Task: estimate the r²SCAN with semicore states result for an O atom (bonded to 2 In and 1 Ga at 1.84 to 2.16 Å) in amorphous In-Ga-O with In:Ga = 3:1 (defect-free, quenched sample 3) (remark: such values missed their lab check; a learned potential made the glass).
Answer: quadrupole coupling C_Q of ¹⁷O 5.28 MHz

Q: What does binary-encounter-Bethe (BEB) theory on Hartree-Fock orbitals with an ωB97M-V threshold give for gaseous CH2FBr (name: bromofluoromethane) (remark: not checked against measurements)?
A: The total electron-impact ionization cross section at 12 eV is 0.212 Å², the total electron-impact ionization cross section at 15 eV is 1.05 Å², the total electron-impact ionization cross section at 20 eV is 2.47 Å², the total electron-impact ionization cross section at 30 eV is 4.66 Å², the total electron-impact ionization cross section at 50 eV is 6.59 Å² and the total electron-impact ionization cross section at 70 eV is 7.06 Å².

Task: estimate the DFT (LDA) result for Zr-doped wurtzite AlN with Zr on 6.25% of cation sites and charge-compensating vacancies on 2.08% of cation sites ((0001) film at +1% biaxial strain, one quasi-random Al44Zr3N48 cell, single domain) (remark: not checked against measurements).
Answer: elastic constant C11 344 GPa, elastic constant C12 135 GPa, elastic constant C13 116 GPa, elastic constant C33 277 GPa and elastic constant C44 113 GPa

Task: estimate the r²SCAN-D4//ωB97X-D3(BJ) result for the gas-phase dissociative electron attachment e⁻ + Ti(OH)4 → Ti(OH)3⁻ + OH (remark: not checked against measurements).
Answer: thermochemical threshold energy at 0 K 4.54 eV

Task: estimate the DFT (r2SCAN) result for an O atom (bonded to 2 In and 1 Ga; 2.87 Å from the defect) at an O vacancy (charge +2; the missing O was bonded to 2 Ga and 2 Zn; nearest metals Ga at 2.1 Å, Zn at 2.2 Å, Zn at 2.3 Å, Ga at 2.3 Å and In at 3.4 Å) in a-InGaZnO₄ cooled at a rate of 3 × 10¹² K/s (remark: such values missed their lab check; a learned potential made the glass).
Answer: quadrupole coupling C_Q of ¹⁷O 4.59 MHz and field-gradient asymmetry η 0.32

Q: What does transition-state theory on optB88-vdW//r²SCAN+rVV10 give for the reaction [C4H9O3P]H* + Hf(OtBu)4 → [C4H9O3P]Hf(OtBu)3* + tBuOH (Hf(OtBu)4 = tetrakis(tert-butoxo)hafnium) at a full inhibitor layer of butylphosphonic acid (bound by BuPO3H2 + OH* → PC4H10O3* + H2O; 3.4 per nm²) on a-SiO₂ slab with 4.1 surface OH per nm² (1.45 nm² cell, gas at 10 Pa) (remark: not checked against measurements; a chelated product may be lower; from a constrained structure, not a true saddle; one patch of a glass that a learned potential made; the slab has a lower form; the top may be a constrained point on the way into the layer; with estimated vibrations)?
A: The log10 of the reverse rate constant in s⁻¹ (250 °C) is 12.1.

Q: What does r²SCAN on HSE06 geometries give for a substitutional Si impurity at the Hf site in ordered Hf₀.₅Zr₀.₅O₂ (Pc) (polar orthorhombic phase, Hf and Zr in alternate (001) planes, charge +1, spin 1/2, about C1 symmetry, nucleus: Hf with 7 O at 2.08 to 2.22 Å, 3.49 Å from the atom with the most spin)?
A: The net spin on the atom (in its Voronoi cell) is -0.002 electrons.

Q: What does scalar-relativistic CCSD(T) give for a pair of neutral Al and Hf atoms in vacuum (lowest electronic state found, relative to the separate atoms) (remark: not checked against measurements; lacks spin-orbit coupling, which matters here)?
A: The interaction energy (0.9 Å apart) is 174.4 eV, the interaction energy (1 Å apart) is 114.7 eV, the interaction energy (1.1 Å apart) is 75.33 eV, the interaction energy (1.2 Å apart) is 49.39 eV, the interaction energy (1.3 Å apart) is 32.39 eV and the interaction energy (1.4 Å apart) is 21.43 eV.

Task: estimate the HSE06 ΔSCF on r²SCAN+rVV10 geometries result for a surface Si atom (bonded to 3 Ge, and to N of the adsorbate; 0.4 Å below the adsorbate-free surface's top heavy atom) beside reacted SiMe2(NMe2)2 (split into C4H12NSi (on Ge and Si) and C2H6N (on Si)) on pristine Si₀.₅Ge₀.₅(100) with buckled dimers in a p(2×2) arrangement (coverage 0.82 per nm²) (remark: its lab check passed, but had no case like this; one random arrangement of the alloy; other products may be lower).
Answer: core-level Si 2p3/2 binding energy (from the vacuum level of the adsorbate-free surface, calibrated to one measured line) 104.70 eV and core-level Si 2p3/2 binding-energy shift (relative to the substrate's own line) 0.47 eV

Q: What does hybrid DFT (HSE06) give for Ni₃ZnB₂ (C2/m) (r2SCAN structure, axes b < c < a)?
A: The product ρλ of resistivity and mean free path (constant mean free path, from the conductivity's mean over directions) is 14.8 ×10⁻¹⁶ Ω m².

Q: What does hybrid DFT (HSE06) give for a substitutional Ir impurity at the C site in 4H-SiC (on the 2a site with 4 Si neighbours at a mean 1.89 Å, with the pure elements as reservoirs) (remark: a hybrid suits this metal reservoir poorly; not checked against measurements)?
A: The formation energy with Fermi level in mid gap is 3.79 eV, the most stable charge with Fermi level in mid gap is 1 e, the formation energy with Fermi level at valence band top (charge +1) is 2.23 eV, the formation energy with Fermi level at valence band top (charge 0) is 4.75 eV and the formation energy with Fermi level at valence band top (charge -1) is 7.29 eV.

Task: estimate the ωB97M-V//ωB97X-D3(BJ) result for the gas-phase abstraction SiH3N(CH3)2 + CH3 → SiH2N(CH3)2 + CH4.
Answer: reaction enthalpy at 298 K -63.9 kJ/mol, Gibbs energy of reaction at 100 °C and 1 bar -60.7 kJ/mol, Gibbs energy of reaction at 200 °C and 1 bar -59.7 kJ/mol, Gibbs energy of reaction at 300 °C and 1 bar -58.5 kJ/mol and Gibbs energy of reaction at 400 °C and 1 bar -57.2 kJ/mol

Task: estimate the ωB97M-V//ωB97X-D3(BJ) result for the gas-phase dissociation C5F12⁺ → CF3CF2CFCF2CF3 + F⁺ (parent molecule: perfluoropentane) (remark: not checked against measurements).
Answer: dissociation energy at 0 K 10.44 eV

Q: What does harmonic transition-state theory on rev-vdW-DF2 give for IrO(CH₂CHCH₂)* → IrO* + CH₂CHCH₂* on Ir(211) (remark: this method missed its lab check on barriers)?
A: The log10 of the forward rate constant in s⁻¹ (200 °C) is 9.9, the log10 of the forward rate constant in s⁻¹ (300 °C) is 10.5, the log10 of the forward rate constant in s⁻¹ (400 °C) is 10.9 and the log10 of the backward rate constant in s⁻¹ (300 °C, per site at unit coverages) is 1.1.

Task: estimate the DFT (r2SCAN) result for a Ga atom (bonded to 6 O; 2.98 Å from the defect) at interstitial H (charge -1; as H on metal; nearest metals Ga at 1.5 Å, Ga at 2.9 Å, Ga at 2.9 Å, Ga at 3.0 Å and Ga at 3.3 Å) in amorphous Ga2O3 (remark: such values missed their lab check; a learned potential made the glass; usually not the lowest form at this charge).
Answer: quadrupole coupling C_Q of ⁷¹Ga 8.3 MHz and field-gradient asymmetry η 0.16

Q: What does r²SCAN+rVV10 give for the reaction Br(g) → Br(surface) on germanium (100) surface, initially bare with p(2×2) buckled dimers, with 12.5 × 10¹⁴ Br atoms/cm² adsorbed (1.28 nm² cell) (remark: this method missed its lab check on metals; a rebuilt layer, which a real surface needn't reach)?
A: The mean reaction energy (from zero up to this coverage) is -2.66 eV.

Task: estimate the r²SCAN+rVV10 result for wurtzite GaN with 41.7% Sc on the cation sublattice ((0001) film at +1% biaxial strain, one quasi-random Ga28Sc20N48 cell) (remark: not checked against measurements).
Answer: lattice constant a 3.366 Å and lattice constant c 5.112 Å

Q: What does r²SCAN+rVV10//rev-vdW-DF2 give for cleavage of hydrogen from surface-bound CHNH₂, with CHNH and H both staying adsorbed, on C54-TiSi₂(111) terminated by silicon (remark: the same calculation in rev-vdW-DF2 missed its lab check)?
A: The activation barrier from the adsorbed reactant is 1.08 eV.

Task: estimate the ωB97X-D3(BJ) result for the reactant complex (RC) of HfCl₄(g) + B(OH)(OSiH₃)₂(g) → Hf(OB(OSiH₃)₂)Cl₃(g) + HCl(g) (singlet; second reactant: a molecular model of boron's hydroxyl; surface modeled: silica).
Answer: H-Cl distance (bond that the reaction forms) 2.63 Å and H-Cl Mayer bond order (bond that the reaction forms) 0.03

Q: What does transition-state theory on ωB97M-V//PBE0-D3(BJ) with Lindemann falloff give for the gas-phase reaction Hacac → CH3C(O)CHCCH2 + H2O (Hacac: acetylacetone (enol)) (remark: this method missed its lab check on main-group rates)?
A: The log10 of the rate constant in s⁻¹ (300 °C, in 100 Pa of N2) is -21.0.

Task: estimate the CCSD(T)//PBE0-D3(BJ) result for the gas-phase reaction CH3CHCO → CH3CH + CO (remark: not checked against measurements).
Answer: reaction enthalpy at 298 K 298.1 kJ/mol

Task: estimate the harmonic transition-state theory on RPBE//rev-vdW-DF2 result for the dissociation of adsorbed Al(CH₃)ClF into adsorbed Al(CH₃)F and Cl on the Al/Rh-terminated RhAl(110) surface.
Answer: log10 of the forward rate constant in s⁻¹ (200 °C) 10.4, log10 of the forward rate constant in s⁻¹ (300 °C) 10.8, log10 of the forward rate constant in s⁻¹ (400 °C) 11.1, log10 of the backward rate constant in s⁻¹ (300 °C, per site at unit coverages) 10.3 and log10 of the reaction probability per collision from the gas (300 °C) 0.0

Task: estimate the transition-state theory on rev-vdW-DF2//r²SCAN+rVV10 (no better than guessing on published processes) result for the initial uptake of tricarbonyl(trimethylenemethane)ruthenium after the inhibitor butanethiol (100 Pa; a full layer wherever it stays) on Cu with native oxide, represented by Cu₂O(100) bearing 5.6 bridging OH/nm², compared to a-SiO₂ bearing 4.1 OH/nm² (precursor at 10 Pa) (remark: this method missed its lab check on sticking probabilities; first steps on ideal surfaces, not a film's selectivity; one patch of a glass that a learned potential made; the limits are for a further step that takes 1 s or no time; the reference surface relaxed to a lower form; the slab has a lower form; this approach missed its lab check on selectivity; uptake on oxidised Cu may be too low).
Answer: lower limit of log10 of the uptake rate on oxidised Cu over that on SiO2 (250 °C) -57.0, lower limit of log10 of the uptake rate on oxidised Cu over that on SiO2 (350 °C) -47.7, upper limit of log10 of the uptake rate on oxidised Cu over that on SiO2 (250 °C) -54.7 and upper limit of log10 of the uptake rate on oxidised Cu over that on SiO2 (350 °C) -43.7

Q: What does hybrid DFT (HSE06) give for a substitutional Li impurity at the Si site in ordered Ge₀.₂₅Si₀.₇₅ (P4̄m2) (an ordered alloy, on the 2g site with 2 Si + 2 Ge neighbours at a mean 2.38 Å) (remark: a charge may not be stable; this method missed its lab check)?
A: The highest stable charge is 1 e and the lowest stable charge is -2 e.